{"compound": "K2CaMgAs2", "space_group": "P-4m2", "method": "PET-OMat-S (machine-learned potential)", "VRH shear modulus G [GPa]": 14.54, "Young's modulus (Voigt–Reuss–Hill average) [GPa]": 36.31, "elastic modulus C11 [GPa]": 51.07, "elastic modulus C12 [GPa]": 9.04, "elastic modulus C13 [GPa]": 14.46, "elastic modulus C33 [GPa]": 39.16}
{"compound": "hexagonal LiBaAs", "space_group": "P-6m2, hexagonal", "method": "optB88-vdW", "bulk elastic modulus [GPa]": 36}
{"compound": "tetragonal Zr2MoAg", "space_group": "P4/mmm, tetragonal", "method": "MACE-MPA-0 (machine-learned potential)", "VRH shear modulus G [GPa]": 35.42, "Young's modulus (Voigt–Reuss–Hill average) [GPa]": 96.73, "elastic modulus C11 [GPa]": 189.4, "elastic modulus C12 [GPa]": 95.80, "elastic modulus C13 [GPa]": 93.58, "elastic modulus C33 [GPa]": 145.9}
{"compound": "orthorhombic MnPt5", "space_group": "Cmmm, orthorhombic", "method": "DFT (r2SCAN)", "density [g/cm³]": 18.89, "mean distance to the closest neighbouring atom [Å]": 2.740, "lattice parameter a [Å]": 3.905, "lattice constant b [Å]": 11.84, "unit-cell parameter c [Å]": 3.918, "⟨dNN⟩ (Pt site, 12-fold coordination) [Å]": 2.778}